Formula & Symmetry & Case & Theory & Remark & Result \\
\hline
C & Fd-3m & As on C's site next to interstitial C, charge +2, spin 1/2, about Cs symmetry, nucleus: C with 3 C at 1.52 to 1.53 Å and 1 As at 1.81 Å, 4.11 Å from the atom with the most spin & r²SCAN on HSE06 geometries & - & ∫(ρ↑ − ρ↓) dV over the atom's Voronoi cell 0.038 electrons \\
a-SiO$_{2}$ (4.1 OH/nm²) & - & band of the antisymmetric deformation of CH3 bonded to Si (4 modes per cell) at the reacting site after the step O-H* + SiMe3(NEt2) → O-SiMe2(NEt2)* + CH4, A$_{cell}$ = 1.5 nm² & r²SCAN+rVV10 & such values missed their lab check in r2SCAN+rVV10; one small patch, and a learned potential made the glass; the product may have lower forms & intensity-weighted ⟨ν̃_harm⟩ 1440 cm^-1; harmonic vibrational frequency upon H-to-D isotopic substitution 1039 cm^-1 \\